Simulation summary

Calculations on cubic Lu$_{4}$Rh$_{7}$Ge$_{6}$ [Im$\bar{3}$m] with r²SCAN+SOC yield a density of electronic states g(E) within roughly 0.4 eV on either side of the Fermi level of 0.383 states/eV per atom.
With GGA-PBEsol, we obtain for Mn$_\text{Ir}$ in tetragonal Fe$_{7}$Ir [P4/mmm] (on 1 of 4 sublattice sites) a density of electronic states g(E) within roughly 0.4 eV on either side of the Fermi level of 0.946 states/eV per atom, a spin polarization near the Fermi level of 25.45 %, a total spin magnetic moment of the cell of 67.81 μ_B and a largest local spin magnetic moment μ$_{spin}$ of 2.405 μ_B.